Simulation summary

acetic acid adsorbed on bare α-Al2O3(0001) (coverage 0.73 per nm², intact) was studied in r²SCAN+rVV10 (remark: at best metastable, as a reacted form is lower in r2SCAN+rVV10), where its shortest bond from adsorbate O to surface Al equals 1.87 angstrom, its largest Δr(C–O) upon adsorption equals -0.036 angstrom, its largest change in C–C bond distance upon adsorption equals -0.023 angstrom and its largest Δr(C–H) upon adsorption equals 0.010 angstrom.
O2 adsorbed on bare NiAl(110) (coverage 1.08 per nm², reacted: split into 2 × O (on Al and Ni), 1 O-O bond opened) was studied in rev-vdW-DF2, where its shortest bond from adsorbate O to surface Al equals 1.81 angstrom.